formula; space group; method; enthalpy of mixing ΔH_mix from the Pmm2 end members InGa3AsSb3 and InGa3AsBi3 [meV per atom]
In2Ga6As2Bi3Sb3; C2; DFT-r2SCAN; 3.069